Calculated properties

## clean (100) facet of the cubic polymorph of TaN (distorted structure), surface Ta atom (bonded to 5 N, and to F of the adsorbate; 0.7 Å below the adsorbate-free surface's top heavy atom) beside intact adsorbed hexafluorobutadiene, adsorbed at a surface density of 0.65 × 10¹⁴ per cm²
r2SCAN ΔSCF on r2SCAN+rVV10 geometries results
remark: its lab check passed, but had no case like this; the thin slab distorts; the surface is metastable, as it has a lower form; the slab is probably too thin, so it may be 0.4 eV off; at best metastable, as a reacted form is lower
Ta 4f7/2 binding energy shift relative to the substrate peak: 0.04 eV
initial-state contribution to the substrate-referenced tantalum 4f7/2 binding-energy shift: -0.03 eV
relaxation contribution to the Ta 4f7/2 chemical shift with respect to the substrate peak: 0.07 eV